compound & space group & system & functional & remark & result \\
\hline
the Rh2Si-terminated MnP-type RhSi(101) / 2.6 O atoms per nm² / Rh2Si-terminated MnP-type RhSi(101) junction & - & listed from the bottom up, close-packed rows parallel, the two leads aligned & DFT-r2SCAN & an idealized interface; a lower structure may exist & mean Bader charge of the interlayer's O atoms -1.60 e; shortest O-Si distance 1.69 Å; shortest O-Rh distance 2.12 Å \\
gas-phase dissociative electron attachment e⁻ + W(iPr)Cl5 → W(iPr)Cl4⁻ + Cl & - & - & B2GP-PLYP-D3(BJ)//ωB97X-D3(BJ) & not checked against measurements & thermochemical threshold energy at 0 K -0.68 eV \\
gaseous BF(OH)⁻ & - & singlet, anion of: fluoro(hydroxo)boron & ωB97X-D3(BJ) & - & B-F distance 1.389 Å; B-O distance 1.414 Å; F-B-O angle 107 degrees \\
BN & F-43m & O on N's site next to interstitial H, charge 0, atom: B with 1 H at 1.11 Å and 3 N at 1.54 Å, 1.1 Å from the defect & r2SCAN ΔSCF & such values missed their lab check, which had only other elements & core-level B 1s binding-energy shift (relative to the perfect crystal) -1.53 eV; initial-state part of the B 1s shift (relative to the perfect crystal) -1.18 eV; final-state (screening) part of the B 1s shift (relative to the perfect crystal) -0.35 eV \\
the reaction CH3N(C)CH2CH2N(CH2)CH3* → CH3N(C)CH2CH2N(CH)CH3* + H* on Al/Ni-terminated NiAl(110) & - & - & rev-vdW-DF2 & - & C-H distance in the transition state (breaking bond) 1.75 Å; magnitude of the transition state's imaginary frequency (rigid slab) 779 cm-1; net Bader charge on the adsorbate in the transition state -1.90 e; zero-point correction to the forward barrier -0.14 eV \\
zircon (ZrSiO$_4$) & - & V$_\text{Zr}$ defect, charge +1, spin 1/2, about C1 symmetry, nucleus: Zr with 8 O at 2.09 to 2.30 Å, 4.21 Å from the atom with the most spin & DD-PBE0 on HSE06 geometries & the state is in doubt; the isotropic part lacks core polarization & axial ⁹¹Zr hyperfine coupling b (A∥ = a + 2b) -0.14 MHz \\
one added water molecule (whole or as two hydroxyls) in amorphous In-Ga oxide (In:Ga = 1:1) & - & mean over sites beside voids, Fermi level at the conduction band minimum, against water vapour & DD-PBE0 & a learned potential made the glass; not checked against measurements, and a related check on crystals missed; without dispersion & formation energy (charge 0, as two hydroxyls) -0.74 eV; formation energy (charge 0, as a whole molecule) -0.37 eV \\
bare RuAl(110) surface & - & surface Al atom (bonded to 6 Ru and 3 Al, and to S of the adsorbate; level with the adsorbate-free surface's top heavy atom) beside reacted H2S (split into S (on Al and Ru) and 2 × H (on Ru)), coverage = 1.00/nm2 & r2SCAN on r2SCAN+rVV10 geometries & other products may be lower & Bader charge of Al (ground state) 1.92 e; Bader charge of Al (with the core hole, counting its charge) 0.64 e \\